DFT results

Task: estimate the r2SCAN+U+rVV10 result for Cl4V (space group P2/m) (remark: the magnetic order is undecided).
Answer: total magnetic moment per atom 0.20 Bohr magnetons per atom

Task: estimate the an independent-particle absorption spectrum (r2SCAN, shifted to HSE06's gap) result for B2CaCdO5 (space group Pc) (gap: HSE06, wavelength: 589, thickness: 500).
Answer: calculated optical absorption edge minus bandgap 0.40 eV, difference in optical absorption threshold between polarizations 0.60 eV, α(589 nm) 0.00 per μm, photovoltaic efficiency limit for an absorber thickness of 500 nm 0.0 % and Abbe coefficient 54.7

Task: estimate the DFT-r2SCAN result for RbNb2WRe3Te6 (space group Pm).
Answer: mass per unit volume 7.46 g/cm³ and cohesive energy per atom 4.87 eV/atom

Task: estimate the DFT-r2SCAN result for Cr4O5 (space group I-4m2).
Answer: ΔHf -2.05 eV/atom